Ti3Cu2Ga (space group P4/mmm), Al substituting for Ga, 1 in 4 | r²SCAN | DOS near E$_F$ (about ±0.4 eV): 0.983 states/eV per atom
Mg$_5$CdSe$_6$ (space group #12) | r²SCAN | calculated VBM–CBM gap: 1.75 eV